With r2SCAN+rVV10, we obtain for orthorhombic Cs3Sn2I4Br3 (Imm2, #44) a mean Bader basin volume (Cs) of 42.9 Å³, a mean Bader basin volume (Sn) of 22.8 Å³, a mean Bader basin volume (I) of 55.7 Å³ and a mean Bader basin volume (Br) of 41.4 Å³.
Calculations on orthorhombic TaNb12Ir3 (Pmmm, #47) with r²SCAN yield a mean Bader basin volume (Ta) of 20.0 Å³, a mean Bader basin volume (Nb) of 15.5 Å³ and a mean Bader basin volume (Ir) of 24.1 Å³.
With r²SCAN, we obtain for Cd2Os(CN)6 (P-31m) a mean Bader basin volume (Cd) of 15.2 Å³, a mean Bader basin volume (Os) of 14.2 Å³, a mean Bader basin volume (C) of 11.1 Å³ and a mean Bader basin volume (N) of 19.0 Å³.
Calculations on orthorhombic Ti2Rh5Ir (Pbam, #55) with r²SCAN yield a mean Bader basin volume (Ti) of 8.8 Å³, a mean Bader basin volume (Rh) of 15.4 Å³ and a mean Bader basin volume (Ir) of 17.3 Å³.
Calculations on tetragonal LiTh2Si2 (P4/mbm, #127) with r²SCAN yield a mean Bader basin volume (Li) of 3.9 Å³, a mean Bader basin volume (Th) of 29.2 Å³ and a mean Bader basin volume (Si) of 27.5 Å³.
Calculations on tetragonal Ti2MnNi2Al5 (P4/mbm, #127) with r²SCAN yield a mean Bader basin volume (Ti) of 11.3 Å³, a mean Bader basin volume (Mn) of 16.4 Å³, a mean Bader basin volume (Ni) of 23.2 Å³ and a mean Bader basin volume (Al) of 11.6 Å³.
Calculations on C2H8CdN4O8Re2S2 (P-1) with r2SCAN+rVV10 yield a mean Bader basin volume (S) of 27.2 Å³.
Calculations on monoclinic FeIr (Cm, #8) with r²SCAN yield a mean Bader basin volume (Fe) of 10.0 Å³ and a mean Bader basin volume (Ir) of 16.6 Å³.
Calculations on orthorhombic Sc6Ru2Bi (Immm, #71) with r²SCAN yield a mean Bader basin volume (Sc) of 14.8 Å³, a mean Bader basin volume (Ru) of 32.9 Å³ and a mean Bader basin volume (Bi) of 41.8 Å³.
With r²SCAN, we obtain for orthorhombic Y6Co2Ge (Immm, #71) a mean Bader basin volume (Y) of 21.2 Å³, a mean Bader basin volume (Co) of 27.7 Å³ and a mean Bader basin volume (Ge) of 39.1 Å³.
Calculations on La3Rh4Ga4 (C2/m) with r²SCAN yield a mean Bader basin volume (La) of 22.2 Å³, a mean Bader basin volume (Rh) of 22.9 Å³ and a mean Bader basin volume (Ga) of 17.9 Å³.
Calculations on La2Pt3Al5 (Cmc21) with r²SCAN yield a mean Bader basin volume (La) of 20.6 Å³, a mean Bader basin volume (Pt) of 33.6 Å³ and a mean Bader basin volume (Al) of 10.4 Å³.
Calculations on monoclinic C4H6Cl2CuN2O2 (Pc, #7) with r2SCAN+rVV10 yield a mean Bader basin volume (Cu) of 11.1 Å³, a mean Bader basin volume (C) of 8.4 Å³, a mean Bader basin volume (O) of 15.9 Å³, a mean Bader basin volume (N) of 12.3 Å³, a mean Bader basin volume (H) of 3.6 Å³ and a mean Bader basin volume (Cl) of 28.5 Å³.
With r²SCAN, we obtain for orthorhombic HfNbV (Imma, #74) a mean Bader basin volume (Hf) of 17.2 Å³, a mean Bader basin volume (Nb) of 21.5 Å³ and a mean Bader basin volume (V) of 16.1 Å³.
Calculations on orthorhombic La2NiSn6 (Amm2, #38) with r²SCAN yield a mean Bader basin volume (La) of 24.0 Å³, a mean Bader basin volume (Ni) of 16.7 Å³ and a mean Bader basin volume (Sn) of 29.2 Å³.
Calculations on tetragonal Hf3Pt4Bi4 (I-42m, #121) with r²SCAN yield a mean Bader basin volume (Hf) of 15.1 Å³, a mean Bader basin volume (Pt) of 27.2 Å³ and a mean Bader basin volume (Bi) of 28.6 Å³.